Calculated properties

At the GGA-PBEsol level, La₂Co₃RuGe₄ (P-4m2) shows a formation energy per atom of -0.64 eV per atom.
At the rev-vdW-DF2 level, Na2PdBr6 (R-3) shows an elastic constant C33 of 20.04 GPa, an elastic constant C44 of 9.02 GPa, a Poisson's ratio (Voigt–Reuss–Hill average) of 0.292 and a hole effective mass (harmonic mean over directions) of 0.815 mₑ.
According to DFT-LDA, KAlSiO₄ (I-4) has a hole effective mass (harmonic mean over directions) of 2.572 mₑ.
According to HSE, CsCl-type SrO (at 5 GPa) has an electron band mass of 0.48 mₑ. In the lab, SrO (Fm-3m) at ambient pressure shows an electron mass of 0.77 m_e (polaron, Hall mobility).
According to MACE-MPA-0 (machine-learned potential), LuAuAg (I4mm) has an elastic constant C44 of 41.65 GPa, a Poisson's ratio (Voigt–Reuss–Hill average) of 0.308, a longitudinal wave velocity of the polycrystalline aggregate of 3.444 km/s, a shear sound speed (polycrystalline) of 1.815 km/s and a θ_D^el of 221.8 K.
At the HSE level, Sc3Ni2Cd (P4/mmm) shows a K_0 of 88 GPa.
At the M08-HX level, NdSF (P4/nmm) shows a maximum site-projected spin moment of 4.074 μ_B and an optical transition energy (median) of 9.821 eV.
According to GGA-PBEsol, Au₂InSn (R-3m) has an average DOS within approximately ±0.2 eV of the Fermi level of 0.416 states/eV per atom, a Fermi velocity averaged over the Fermi surface of 11.65 10⁵ m/s and an energy relative to the Pmmn phase of 86.16 meV/atom.
According to r²SCAN, Sr3NiO4 (R-3c) (on the lattice of Ba3NiO4) has an average nearest-neighbor distance of 2.283 Å and a ⟨d_NN⟩ (Sr site, 7-fold coordination) of 2.797 Å.
At the PET-OMAD-S (machine-learned potential) level, ordered Sc₀.₇₅Al₀.₂₅N (C2/m) shows a volume of 10.5 A^3/atom.
At the rev-vdW-DF2 level, AgHS (Aem2) (remark: doubtful) shows an electron band mass of 0.50 mₑ.
According to GGA-PBEsol, Ba₃Ti₂O₇ (Imm2) has a calculated smallest valence-to-conduction band gap at the same k-point of 2.149 eV.